Simulation summary

compound & space group & case & method & remark & formation energy [eV] \\
\hline
trigonal Hg2BeTe3 & No. 156 & neutral vacancy on the Te sublattice (V_Te) (site 6 of 6), 36-atom cell, chemical potentials of the pure elements & HSE06 & doubtful: it includes the strain energy of another functional's geometry & 1.17 \\
hexagonal PtY3Mg3Si2 & No. 189 & neutral Y-on-Mg antisite defect (Y_Mg), 27-atom cell, chemical potentials of the pure elements & OFR2 & doubtful: it includes the strain energy of another functional's geometry & 0.30 \\
tetragonal Ag2CaGeSi & No. 107 & neutral Ge-on-Si antisite defect (Ge_Si), 25-atom cell, chemical potentials of the pure elements & PET-OMat-S (machine-learned potential) & - & -0.05 \\
orthorhombic TaCuRb2S4 & No. 70 & neutral Ta-on-Cu antisite defect (Ta_Cu), 32-atom cell, chemical potentials of the pure elements & BEEF-vdW & doubtful: it includes the strain energy of another functional's geometry & 1.21 \\
rhombohedral ordered In0.6Ga0.4N & No. 160 & neutral vacancy on the In sublattice (V_In) (site 1 of 3), 30-atom cell, chemical potentials of the pure elements & r2SCAN+rVV10 & doubtful: it includes the strain energy of another functional's geometry & 6.33 \\
triclinic SnPd8Pt2 & No. 2 & neutral Sn-on-Pt antisite defect (Sn_Pt), 33-atom cell, chemical potentials of the pure elements & r²SCAN & - & -1.85 \\
monoclinic AlSc4YN6 & No. 6 & neutral Al-on-Sc antisite defect (Al_Sc) (site 2 of 4), 24-atom cell, chemical potentials of the pure elements & SCAN & doubtful: it includes the strain energy of another functional's geometry & 2.10 \\
tetragonal Al3Cu2Ru & No. 123 & neutral C at an interstitial site (C_i), 24-atom cell, chemical potentials of the pure elements & r²SCAN & - & 2.95 \\
Ga4Al2BP7 & R3m & neutral B-on-P antisite (site 1 of 7), 56-atom cell, from the pure elements & PET-OMat-S (machine-learned potential) & - & 2.46 \\
monoclinic ordered In0.375Ga0.625P & No. 8 & neutral P-on-Ga antisite defect (P_Ga) (site 2 of 5), 48-atom cell, chemical potentials of the pure elements & PET-OMat-S (machine-learned potential) & - & 2.41 \\
cubic HgBaKSb & No. 216 & neutral vacancy on the Ba sublattice (V_Ba), 32-atom cell, chemical potentials of the pure elements & r2SCAN+SOC & doubtful: it includes the strain energy of another functional's geometry & 3.64 \\
trigonal ordered Cd0.625Zn0.375Se & No. 156 & neutral vacancy on the Se sublattice (V_Se) (site 4 of 8), 48-atom cell, chemical potentials of the pure elements & r²SCAN & - & 2.82 \\
orthorhombic AlNiScO4 & No. 74 & neutral vacancy on the Ni sublattice (V_Ni), 28-atom cell, chemical potentials of the pure elements & HSE06 & not the ground state; doubtful: it includes the strain energy of another functional's geometry & 5.57 \\
tetragonal AlGa6YN8 & No. 111 & neutral Al-on-Ga antisite defect (Al_Ga) (site 1 of 3), 32-atom cell, chemical potentials of the pure elements & PET-MAD-S 1.6 (machine-learned potential) & - & -1.89 \\
rhombohedral AlInZn3Se6 & No. 146 & neutral vacancy on the Zn sublattice (V_Zn), 33-atom cell, chemical potentials of the pure elements & LDA & - & 2.31 \\
monoclinic lutetium(III) oxide & - & neutral native Lu interstitial (Lu_i), Lu-rich limit, 30-atom supercell & r2SCAN+SOC & doubtful: it includes the strain energy of another functional's geometry & 6.51 \\